Simulation summary

(OH + H)/AlN(10-10) (one Al-OH bond per top Al, one N-H bond per top N), Al atom (bonded to 3 Cl, and to O of the surface) of intact adsorbed AlCl3, areal coverage of 1.08 per square nanometer
functional: r2SCAN ΔSCF on r2SCAN+rVV10 geometries
remark: its lab check passed, but had no case like this; the surface is metastable, as it has a lower form; a bond of the surface opens
core-level Al 2p3/2 binding-energy shift (relative to the substrate's own line): 0.66 eV
initial-state part of the Al 2p3/2 shift (relative to the substrate's own line): -0.01 eV
final-state (screening) part of the Al 2p3/2 shift (relative to the substrate's own line): 0.67 eV

Si0.5Ge0.5(100)-2×1 with 1 ML of Cl (one on every dimer atom), Al atom (in C2H6Al; bonded to 2 C, and to 2 Cl of the surface) of reacted AlMe3 (split into C2H6AlCl (with Cl from the slab, on Cl) and CH3 (on Si)), areal coverage of 0.82 per square nanometer
functional: HSE06 ΔSCF on r2SCAN+rVV10 geometries
remark: not checked against measurements; one random arrangement of the alloy; other products may be lower
core-level Al 2p3/2 binding-energy shift (relative to Al bonded to 3 C in gaseous AlMe3): -0.38 eV

β-Si3N4(0001) with 6.0 F and 6.0 NH per nm², Al atom (bonded to 3 C, and to F of the surface) of intact adsorbed AlEt3, coverage 0.67 per nm²
functional: HSE06 ΔSCF on r2SCAN+rVV10 geometries
remark: not checked against measurements; at best metastable, as a reacted form is lower
core-level Al 2p3/2 binding-energy shift (relative to Al bonded to 3 C in gaseous AlEt3): -1.26 eV

Cl–Si(100)(2×1) with one Si–Cl bond per dimer atom, Al atom (bonded to H and 2 C, and to Cl of the surface) of intact adsorbed AlHMe2, areal coverage of 0.85 per square nanometer
functional: HSE06 ΔSCF on r2SCAN+rVV10 geometries
remark: not checked against measurements; at best metastable, as a reacted form is lower
core-level Al 2p3/2 binding-energy shift (relative to Al bonded to H and 2 C in gaseous AlHMe2): -1.75 eV

α-cristobalite SiO2(101) surface with 4.9 single silanol groups per nm², Al atom (bonded to 2 C and 2 Cl) of intact adsorbed [AlMe2Cl]2, areal coverage of 0.61 per square nanometer
functional: PBEsol ΔSCF on r2SCAN+rVV10 geometries
remark: not checked against measurements; partly dissociated, with a bond stretched by over 18%
core-level Al 2p3/2 binding-energy shift (relative to Al bonded to 2 C and 2 Cl in gaseous [AlMe2Cl]2): -0.83 eV

hydroxylated monoclinic ZrO2(-111) surface (4.5 bridging OH/nm²), Al atom (bonded to 2 C and Cl, and to 2 O of the surface) of intact adsorbed AlMe2Cl, areal coverage of 0.75 per square nanometer
functional: HSE06 ΔSCF on r2SCAN+rVV10 geometries
remark: not checked against measurements; partly dissociated, with a bond stretched by over 18%; a bond of the surface opens
core-level Al 2p3/2 binding-energy shift (relative to Al bonded to 2 C and Cl in gaseous AlMe2Cl): -2.73 eV

a-Ta2O5 (4.7 OH/nm²), Al atom (in C2H6AlO; bonded to O and C, and to 2 O of the surface) of the adsorbed product of the step O-AlEt2* + H2O → O-AlEt(OH)* + C2H6 (earlier: AlEt3 monomer binds at O-H and loses Et as C2H6), areal coverage of 0.79 per square nanometer
functional: HSE06 ΔSCF on r2SCAN+rVV10 geometries
remark: not checked against measurements; one small patch, and a learned potential made the glass; the surface is metastable, as it has a lower form; the product may have lower forms
core-level Al 2p3/2 binding-energy shift (relative to Al bonded to 3 C in gaseous AlEt3): -1.51 eV

In2O3(111) (bixbyite, hydroxylated, bridging OH: 3.4 nm⁻²), Al atom (in AlCl2; bonded to 2 Cl, and to 2 O of the surface) of the adsorbed product of the step O-H* + AlCl3 → O-AlCl2* + HCl, areal coverage of 0.56 per square nanometer
functional: HSE06 ΔSCF on r2SCAN+rVV10 geometries
remark: not checked against measurements; the product may have lower forms
core-level Al 2p3/2 binding-energy shift (relative to Al bonded to 3 Cl in gaseous AlCl3): -3.94 eV